Calculated properties

We ran DFT-PBEsol on perovskite-type BaTiO$_{3}$ in which bismuth replaces 1 of the barium atoms and scandium replaces 1 of the titanium atoms in 8 formula units (1 SQS cell, unstressed, sp. gr. R3m, a$_{pc}$ ≤ b$_{pc}$ ≤ c$_{pc}$) (remark: not checked against measurements; the cell is polar, so this may be a frozen ferroelectric's response; includes local shifts around the defects) and found that its P$_{ion}$ (formal charges) is 29.0 μC/cm².
When an O atom (bonded to 3 In and 1 Ga; 3.48 Å from the defect) at an O vacancy (charge +2; the missing O was bonded to 3 In; nearest metals In at 2.0 Å, In at 2.3 Å, In at 2.4 Å, Ga at 3.1 Å and Ga at 3.4 Å) in amorphous In-Ga-Zn oxide (In:Ga:Zn = 3:2:1) is calculated with DFT-r2SCAN (remark: such values missed their lab check; a learned potential made the glass), the C_Q(¹⁷O) is -2.41 MHz and the EFG tensor asymmetry is 0.80.